DFT results

Calculations on substitutional Ge on the As site (GeAs) in RhAs2 (space group P2_1/c) (site 4e at 0.16 0.13 0.82) with r2SCAN with HSE06 band edges yield a (0/1-) CTL above the VBM of 0.01 eV and a (0/1-) CTL below the CBM of 0.72 eV.
With DFT-r2SCAN, we obtain for Ir3Si2(0001) surface (space group P-3m1) (top layer Ir, then Si) a surface energy σ of 2.38 J/m².
With DFT-r2SCAN, we obtain for SrTeO3(001) surface (space group P2_1/c) (top layer O, then Sr) an empty surface state depth below EC of 0.11 eV and a scalar surface stress ½ Tr f (positive if tensile) of 0.0 N/m.
Calculations on substitutional Nb on the Mo site (NbMo) in Cs5BiMo4O16 (space group C2/c) (site 8f at 0.21 0.31 0.64) with r2SCAN with HSE06 band edges (remark: further charges may be stable) yield a zero-phonon transition energy for electron capture by the q = 0 defect of 3.37 eV, a relaxation energy E_rel (electron capture, initial charge 0) of 0.99 eV, a mean energy of the phonons coupled to electron capture by a center of charge 0 of 62 meV, a classical barrier for electron capture by multiphonon emission at a center of charge 0 of 1.42 eV, a PL peak position for radiative electron capture by the 0 charge state of 2.38 eV and a PL FWHM (300 K, electron capture, initial charge 0) of 0.64 eV.
Calculations on substitutional Cl on the O site (ClO) in Li3NbO4 (space group P2/c) (site 4g at 0.26 0.14 0.02) with r2SCAN with HSE06 band edges (remark: further charges may be stable) yield a (1+/0) CTL above the VBM of 4.04 eV and a (1+/0) CTL below the CBM of 1.43 eV.
With DFT-HSE06, we obtain for Ir4Ge5(100) surface (space group P-4c2) (top layer Ge, then Ge and 4 Ir, from the bulk band edges) a valence band maximum below the vacuum level of 4.51 eV.
With r2SCAN+rVV10, we obtain for the (001) surface of In2Te5(I) (top layer Te, then Te and In) an average surface formation energy of 0.16 J/m², a cleavage energy per unit area of 19.9 meV/Å^2 and a mean direction-averaged surface stress (tensile positive) of 0.0 N/m.
Calculations on Sr vacancy in Sr2InTaO6 (space group P21/c) with r2SCAN with HSE06 band edges yield a PL FWHM (300 K, electron capture, initial charge -1) of 0.69 eV.
With r2SCAN with HSE06 band edges, we obtain for a Se-on-Al antisite (SeAl) in defect chalcopyrite HgAl2Se4 (space group I-4) (site 2b at 0 0 0.5, in the growth that favours it most) (remark: further charges may be stable) a defect formation energy at the valence band maximum (q = +1) of 0.40 eV, a defect formation energy at the valence band maximum (q = 0) of 1.63 eV, a defect formation energy at the valence band maximum (q = -1) of 3.25 eV, a defect formation energy at the valence band maximum (q = -2) of 5.84 eV and a defect formation energy at the valence band maximum (q = -3) of 8.40 eV.
With DFT-HSE06, we obtain for the (110) surface of scheelite-type HfSiO4 (space group I41/a) (ending in 2 O over HfSi, from the bulk band edges) an electron affinity of 1.99 eV.
Calculations on a random substitutional alloy of Ta0.25Mn0.75B2 (space group P6/mmm) with DFT-r2SCAN yield an average magnitude of the local Mn spin moment (atomic spheres) of 3.07 Bohr magnetons.
With DFT-HSE06, we obtain for substitutional Ta on the Si site (TaSi) in 3C-SiC (remark: further charges may be stable) a (1+/0) CTL below the CBM of 0.04 eV.